Crystal & Symmetry & System & Functional & Remark & Result \\
\hline
MgO & Fm-3m, cubic & PKA on the Mg sublattice, E_PKA = 117 eV, single run, coordination 6 O, 184-atom box, 0 K, recoil angle ≈3° to [100] and 3° to a PKA-to-neighbor bond vector, impact parameter b = 0.1 Å for O 2.1 Å ahead & r²SCAN molecular dynamics & - & time to peak potential energy 59.3 fs; displacement of the primary knock-on atom from its lattice site at maximum potential energy 3.38 Å; minimum Mg–Mg distance reached in the cell 1.46 Å; shortest Mg-O interatomic distance in the supercell during the trajectory 0.87 Å; minimum O–O distance reached in the cell 1.18 Å \\
the aqueous cleavage of the Si-N bond of SiF3-NHSiH3 (a cluster model of silicon nitride) by HF with H3O⁺ & - & 3 further explicit waters, etchant at 1 mol/L, its parts already together, associative path & r²SCAN-D4/SMD//B3LYP-D4 & this method missed its lab check; in ωB97M-V/SMD it lies below a neighboring minimum, so is no barrier from that side & TS2 free energy referenced to the free reactants (H-transfer step, T = 25 °C) 12.8 kJ/mol \\
amorphous oxide of In and Ga in the atomic ratio 1:1 & - & O atom (neighbours Ga at 1.87 Å (which has 4 O), In at 2.04 Å (4 O), In at 2.20 Å (4 O); 2.53 Å from the defect) at an O vacancy (charge 0; the missing O was bonded to 3 In; nearest metals In at 1.8 Å, In at 2.0 Å, In at 2.0 Å, Ga at 3.2 Å and In at 3.6 Å), broadening of 1 eV, energy axis shifted so the ZnO peak matches experiment & LAK with a full core hole on r²SCAN geometries & such values missed their lab check; a learned potential made the glass & oxygen K-edge photoabsorption onset (defined by σ reaching 0.25 Mb) 531.13 eV; center of gravity of the O K-edge absorption from 528 to 548 eV 538.58 eV; energy position of peak 1 of 3 in the O K-edge X-ray absorption near-edge structure 533.0 eV; energy of the 2nd of 3 peaks in the O K-edge XANES 536.1 eV; photon energy at the 3rd of 3 O K-edge absorption maxima 542.3 eV \\
polar orthorhombic (Pca21) Hf0.5Zr0.5O2 with Ce on 6.25% of the cation sites & - & clamped to the polar phase's (111) plane at 0% biaxial strain, in its own lowest orientation, one quasi-random Hf15Zr15Ce2O64 cell & LDA & not checked against measurements & ΔE relative to the polar Pca2_1 film 0.0 meV per formula unit \\